Computed values

PBE0-D3(BJ) run on the gas-phase reaction Ga(allyl)Cl2 → GaCl2 + allyl finished: shortest Ga-C bond to the ligand that leaves, measured in the reactant before dissociation = 1.953 Å, r_max(Ga–C), leaving ligand, reactant = 3.715 Å, summed Wiberg-Mayer bond order to the departing ligand = 0.92, compliance-based force constant of the bond that breaks = 226 N/m, QTAIM charge of the leaving ligand in the reactant = -0.30 e, D_e (frozen fragment geometries) = 301 kJ/mol
PBE0-D3(BJ) run on the gas-phase reaction Ga(EtCp)3 → Ga(EtCp)2 + EtCp finished: shortest Ga-C bond to the ligand that leaves, measured in the reactant before dissociation = 2.019 Å, r_max(Ga–C), leaving ligand, reactant = 3.349 Å, summed Wiberg-Mayer bond order to the departing ligand = 0.90, compliance-based force constant of the bond that breaks = 168 N/m, QTAIM charge of the leaving ligand in the reactant = -0.44 e, D_e (frozen fragment geometries) = 315 kJ/mol